| Crystal | Symmetry | System | Method | Remark | γ_surf [J/m2] |
|---|---|---|---|---|---|
| In2Al | C2/c | (001) surface, thickness t = 6.7 Å | r2SCAN+D3(BJ)-ATM+SOC | - | 0.6 |
| L21 TaNi2Al | - | (110) surface, thickness t = 6.3 Å | DFT-HSE06 | doubtful: it includes the strain energy of another functional's geometry | 2.3 |
| YTaO4 | I41md | (110) surface, thickness t = 12.2 Å | vdW-DF-cx | doubtful: it includes the strain energy of another functional's geometry | 1.1 |
| NiAu | P4/nmm | (100) surface, thickness t = 11.3 Å | DFT-r2SCAN | - | 1.4 |
| AgAuPdSn | P3m1 | (11-20) surface, thickness t = 9.2 Å | DFT-PBEsol | - | 0.8 |
| V11Cr | Cmmm | (010) surface, thickness t = 6.3 Å | DFT-HSE06 | doubtful: it includes the strain energy of another functional's geometry | 2.7 |
| Co3Cu5 | R-3m | (11-20) surface, thickness t = 6.2 Å | MACE-MPA-0 (machine-learned potential) | - | 1.8 |
| Fr2NbSeBr5 | I4mm | (100) surface, thickness t = 11.3 Å | DFT-HSE06 | - | 0.1 |
| Ti3TaRu2 | P4/mmm | (110) surface, thickness t = 6.5 Å | SevenNet-l3i5 (machine-learned potential) | - | 1.9 |
| SrRu2Ge2 | I4/mmm | (101) surface, 4.0 Å film | WC | doubtful: it includes the strain energy of another functional's geometry | 1.7 |
| Ba2In | Pnma | (010) surface, 5.8 Å film | PET-OMat-S (machine-learned potential) | - | 0.2 |
| TiNiP | Pnma | (001) surface, 6.9 Å film | DFT-r2SCAN | doubtful: the cells may be in different spin or electronic states, so their differences needn't come from the stated change | 2.2 |
| SrRuSb2 | P4/nmm | (100) surface, 10.9 Å film | DFT-r2SCAN | - | 1.0 |
| CuSbSe | Pnma | (010) surface, 10.2 Å film | DFT-PBEsol | - | 0.4 |
| Sr2Pt2Al3 | C2/m | (001) surface, thickness t = 6.5 Å | r2SCAN+SOC | doubtful: it includes the strain energy of another functional's geometry | 1.2 |
| TiPt2 | Immm | (010) surface, thickness t = 7.5 Å | DFT-r2SCAN | - | 2.7 |
| WRh5 | P-62m | (10-10) surface, thickness t = 4.1 Å | DFT-HSE06 | doubtful: it includes the strain energy of another functional's geometry | 2.6 |
| LaNiGeN | P4/nmm | (100) surface, thickness t = 5.7 Å | DFT-PBEsol | - | 1.5 |
| FeCo5 | P-62m | (10-10) surface, thickness t = 7.4 Å | DFT-HSE06 | doubtful: it includes the strain energy of another functional's geometry | 1.5 |
| Ba4As2O | I4mm | (100) surface, 7.6 Å film | DFT-r2SCAN | - | 0.7 |
| Ge2Bi2Se5 | Cm | (010) surface, thickness t = 5.7 Å | DFT-r2SCAN | - | 0.1 |
| Ti6Pb2O | P-3m1 | (10-10) surface, thickness t = 15.4 Å | DFT-PBEsol | - | 1.4 |
| TiRu6Al5 | Cmmm | (010) surface, thickness t = 12.7 Å | optPBE-vdW | doubtful: it includes the strain energy of another functional's geometry | 2.3 |
| LaSF | P-6m2 | (11-20) surface, 8.2 Å film | DFT (LDA) | doubtful: it includes the strain energy of another functional's geometry | 1.0 |
| Co2PdNi5 | R3m | (11-20) surface, thickness t = 6.3 Å | DFT-PBEsol | - | 2.4 |
| WNiSi | Pnma | (001) surface, 6.9 Å film | DFT-r2SCAN | - | 2.8 |
| Ti2RhC | R-3m | (11-20) surface, 7.4 Å film | HSE12 | doubtful: it includes the strain energy of another functional's geometry | 2.5 |
| Ru2Al3 | I4/mmm | (101) surface, thickness t = 9.0 Å | DFT-PBEsol | - | 2.8 |
| VMoC | P3m1 | (11-20) surface, thickness t = 4.4 Å | DFT-PBEsol | - | 3.7 |
| BaMgS2 | Pmmn | (001) surface, 9.4 Å film | DFT-PBEsol | - | 0.4 |
| ordered WSi1.5Ge0.5 | Amm2 | (010) surface, thickness t = 4.6 Å | MACE-MPA-0 (machine-learned potential) | - | 1.7 |
| Pb2TaRuO6 | R-3 | (11-20) surface, thickness t = 8.5 Å | DFT-PBEsol | - | 1.2 |